Computed values

Q: What does DFT-r2SCAN give for CaNiPdAs2 (I-4m2)?
A: The states at the Fermi level per eV per atom of its element (Ca 3d) is 0.23, the states at the Fermi level per eV per atom of its element (Ni 3d) is 0.72, the states at the Fermi level per eV per atom of its element (Pd 4d) is 0.28, the states at the Fermi level per eV per atom of its element (As 4s) is 0.036 and the states at the Fermi level per eV per atom of its element (As 4p) is 0.31.

Q: What does DFT-r2SCAN give for Cu2Fe2La3Si4 (Immm)?
A: The states at the Fermi level per eV per atom of its element (La 5d) is 0.83, the states at the Fermi level per eV per atom of its element (La 4f) is 0.057, the states at the Fermi level per eV per atom of its element (Fe 3d) is 0.67, the states at the Fermi level per eV per atom of its element (Cu 3d) is 0.091 and the states at the Fermi level per eV per atom of its element (Si 3p) is 0.16.

Q: What does DFT-r2SCAN give for antiperovskite manganese copper nitride?
A: The states at the Fermi level per eV per atom of its element (Mn 3d) is 0.33, the states at the Fermi level per eV per atom of its element (Cu 3d) is 0.076 and the states at the Fermi level per eV per atom of its element (N 2p) is 0.13.

Task: estimate the DFT-r2SCAN result for Rh3ScO6 (Cmmm).
Answer: states at the Fermi level per eV per atom of its element (Sc 3d) 0.023, states at the Fermi level per eV per atom of its element (Rh 4d) 0.80 and states at the Fermi level per eV per atom of its element (O 2p) 0.17